First-principles data

Si hopping along O-Si⁴⁺-O at a Si(001)/SiO2 interface, model A (around 31: Si-O-Si 161° and 148°) at +0.7% strain by HSE06 -> ΔE of the hop -0.893 eV, activation barrier E_a for the diffusion jump 0.919 eV
O jump along Si⁰→Si²⁺→O at the SiO₂/Si(001) interface (structure A, entry no. 12, r(Si–Si) = 2.33 Å, θ(Si–O–Si) = 138°) by HSE06 (VASP, on a learned potential's structure) -> ΔE of the hop 4.78 eV, activation barrier E_a for the diffusion jump 5.27 eV
Si(110)/SiO₂ interface (model A, -1.2% strain) with B hopping along the O–Si⁴⁺–O segment around site 19 (Si–O–Si bond angles: 139°, 147°) by PET-MAD (a learned potential) -> ΔE of the hop -0.129 eV, activation barrier E_a for the diffusion jump 0.397 eV